Cs2NaBr3 (No. 164), (11-20) surface, t_film = 7.1 Å by PBE -> IP 5.3 eV
ordered ZnS0.5Se0.5 (No. 115) by LAK -> computed VBM–CBM gap 2.7 eV
MoSTe, P substituting for S in a sheet, 8.33% P doping by HSE06 (remark: doubtful) -> IP 4.8 eV
3R-molybdenum(IV) sulfide (No. 160), sheet, 1-layer by PBEsol -> computed E_g^dir 1.780 eV
Fe3Sn (No. 225), (110) surface, t_film = 6.3 Å by PBEsol -> magnetic moment per atom 1.8 μB/atom
Mg3Pb3S5Se (No. 156) by PBEsol -> a 3.926 Å, cell length c 19.73 Å
ordered Ge0.75Si0.25 (No. 156), Sn substituting for Ge (site 5 of 9), 1 out of 27 by r²SCAN -> computed widest band gap in the vicinity of the Fermi level 0.254 eV, computed HOMO-LUMO gap 0.254 eV
ordered Hg0.125Zn0.875Se0.5S0.5 (No. 6) by Stillinger-Weber (force field) -> B_0 79 GPa
LaAgCu (No. 187), (11-20) surface, t_film = 4.6 Å by PBE -> computed VBM–CBM gap 0.0 eV
Ti2BSn (P63/mmc), neutral Ti interstitial, 32-atom cell by PBEsol -> density of states within about 0.4 eV of the Fermi energy 0.460 states/eV per atom
ordered PtS1.5Te0.5, sheet by PBE (remark: doubtful) -> electron affinity χ 4.6 eV
Pt2Si3 (No. 194), (0001) surface, t_film = 6.0 Å by PBEsol -> E_surf 1.4 J/m2